First-principles data

Calculations on ZnMnAgAsTe4 (I-4) with BEEF-vdW yield an energy of formation of -0.12 eV/atom. Calculations on SnOsNbLi (F-43m) with r2SCAN meta-GGA yield a hole mass (harmonic mean over directions) of 0.481 m_e, a shear modulus (Hill average) of 80.34 GPa, a Young's modulus (Hill average) of 209.4 GPa, an elastic constant C11 of 253.2 GPa and an elastic constant C12 of 139.9 GPa. With DFT (PBEsol), we obtain for NiAl8MoTa2 (P3m1) an energy of formation of -0.25 eV/atom. Calculations on ordered MgSnSb0.5P0.5As (P1) with optB88-vdW yield a calculated band gap of 0.49 eV. Calculations on ordered GeS0.375Se0.5Te0.125 (P4/mmm) with DFT (PBEsol) yield a volume of 21.2 Å³/atom. With PET-OMat-S (machine-learned potential), we obtain for Ni3Cr (Pmmn) a lowest optical phonon at the zone centre (negative if imaginary) of 141.9 cm⁻¹. With r²SCAN+rVV10, we obtain for C8H8OSe2 (P-1) (remark: doubtful) a mean electron mass of 4.79 m_e. Calculations on HfTiSi2O8 (I-4m2) (on the lattice of HfSnSi2O8) with DFT (PBEsol) yield a mean distance to the nearest neighbour of 1.722 Å and a mean distance from the Ti site to its 8 nearest neighbours of 2.153 Å.